{"compound": "Sr3C6Se2Cl2", "space_group": "P-3m1", "method": "r²SCAN+rVV10", "formation energy per atom [eV per atom]": -1.37}
{"compound": "Sr2As2O2Se3", "space_group": "C2/c", "method": "DFT-r2SCAN", "formation energy per atom [eV per atom]": -1.61}
{"compound": "Sr₂MgGe₂O₇", "space_group": "P4̄2₁m", "method": "DFT-r2SCAN", "formation energy per atom [eV per atom]": -2.61}
{"compound": "FeGe2AsO8", "space_group": "Cmmm", "method": "r²SCAN+U", "formation energy per atom [eV per atom]": -1.69}
{"compound": "zirconium cobalt trihydride", "space_group": "Cmcm", "system": "no spin", "method": "DFT-PBE", "formation energy per atom [eV per atom]": -0.41}
{"compound": "C12N8S2", "space_group": "Pnnm", "method": "r²SCAN+D4", "formation energy per atom [eV per atom]": 0.44}
{"compound": "Y2HfWO8", "space_group": "C2", "method": "DFT-r2SCAN", "formation energy per atom [eV per atom]": -3.41}
{"compound": "NbMnB₄", "space_group": "Pbam", "method": "DFT-r2SCAN", "formation energy per atom [eV per atom]": -0.45}